Simulation summary

Crystal	Space group	Method	Remark	Volume [Å³/atom]
LiSe5S3	P1	BEEF-vdW	doubtful: this method may have relaxed the cell to another structure than the given one	26.5
Ag$_{2}$BaSiTe$_{4}$	I222, #23	DFT (PBEsol)	-	30.5